Simulation summary

## C2H4CdCl2N4 (P2_1/c, #14)
r2SCAN+rVV10 results
conduction-band effective mass: 2.60 m_0

## BeAgCl3 (P2_1/c, #14)
r2SCAN+rVV10 results
conduction-band effective mass: 0.50 m_0

## Sn2PuRbF8 (P2/m, #10)
r2SCAN+rVV10 results
conduction-band effective mass: 29.00 m_0

## SmPbRbBr6 (P-31c, #163)
r2SCAN+rVV10 results
conduction-band effective mass: 10.00 m_0

## Y2P4O13 (C2221)
r²SCAN results
conduction-band effective mass: 0.57 m_0

## V2ScO6 (Cm, #8)
r2SCAN+U results
conduction-band effective mass: 9.70 m_0

## MnPb3Br6Cl2 (C2/m, #12)
r2SCAN+U+rVV10 results
conduction-band effective mass: 0.57 m_0

## UHg2TlI6 (R-3, #148)
r2SCAN+U results
conduction-band effective mass: 3.80 m_0

## Li4NiWO6 (C2)
r2SCAN+U results
conduction-band effective mass: 2.60 m_0

## PrNb3O9 (P21/c)
r²SCAN results
conduction-band effective mass: 1.60 m_0

## CsLiTiSe3 (Cmcm)
r2SCAN+rVV10 results
conduction-band effective mass: 0.77 m_0

## Ca2Rb2O3 (P2_1/c, #14)
r²SCAN results
conduction-band effective mass: 0.42 m_0

## SnCs2Te4 (Pnma, #62)
r2SCAN+rVV10 results
conduction-band effective mass: 0.70 m_0

## dibismuth tritelluride (C2/m, #12)
r2SCAN+rVV10 results
conduction-band effective mass: 0.17 m_0
measured: Bi2Te3 (tetradymite, R-3m): electron mass 0.58 m_e (density-of-states)

## Ca3Si2O6(OH)2·2H2O (Cc, #9)
r²SCAN results
conduction-band effective mass: 0.48 m_0

## SnInTbCl6 (P312, #149)
r2SCAN+rVV10 results
conduction-band effective mass: 1.70 m_0

## Ta3SIBr6 (P3m1)
r2SCAN+rVV10 results
conduction-band effective mass: 3.10 m_0

## Zn3NF3 (Pm-3m, #221)
r²SCAN results
conduction-band effective mass: 0.30 m_0

## C2H10N12O (P-1, #2)
r2SCAN+rVV10 results
conduction-band effective mass: 7.00 m_0

## RuSr3N3 (Cmcm, #63)
r²SCAN results
conduction-band effective mass: 1.50 m_0

## CaTm2S4 (Pnma)
r²SCAN results
conduction-band effective mass: 0.47 m_0

## BiLiB2O5 (C2/c, #15)
r²SCAN results
conduction-band effective mass: 0.88 m_0

## Sn2Ni2TiHf (Pm, #6)
r²SCAN results
conduction-band effective mass: 0.71 m_0

## CsKCaI4 (I4mm)
r2SCAN+rVV10 results
conduction-band effective mass: 0.62 m_0